| Formula | Case | Functional | Si-C distance (bond to the leaving group) [Å] | Magnitude of the imaginary frequency [cm-1] | Si-O distance (forming bond) [Å] | Angle between the forming bond and the bond to the leaving group [degrees] |
|---|---|---|---|---|---|---|
| the second transition state in the aqueous cleavage of the Si-C bond of Si(OH)3-CH3 (a cluster model of a low-k organosilicate) by H3PO4 | 3 further explicit waters, etchant at 1 mol/L, dissociative path; at this point: Si-O forms and 4 H transfers | B3LYP-D4/C-PCM | 3.915 | 57 | 3.063 | 88 |